First-principles data

We ran ωB97M-V/SMD//B3LYP-D4 with no outer waters on aqueous [Ru(OH)5(H2O)]⁻ (octahedral, triplet) and found that its min. Ru–O(hydroxo) Wiberg bond order (WBO) is 0.55, its max. WBI(Ru–OH) is 0.67 and its Ru–OH₂ bond order (Wiberg) is 0.22.